Simulation summary

Crystal & Space group & Case & Functional & Result \\
\hline
Co3VTa2 & R-3m, No. 166 & - & PET-OMat-S (machine-learned potential) & formation energy from the elements -0.27 eV atom⁻¹ \\
Cu2HgSnSe2Te2 & Fmm2 & -0.5% uniaxial strain along [010] & DFT (PBEsol) & wavenumber of the lowest-lying optical phonon at the Brillouin zone centre (negative if imaginary) 33.84 cm-1 \\